When rhombohedral Ag2Br6Hf (space group R-3) is calculated with r²SCAN+rVV10 shifted to the HSE06 gap, the refractive index at 589 nm (across c) is 2.21 and the refractive index at 589 nm (along c) is 2.22.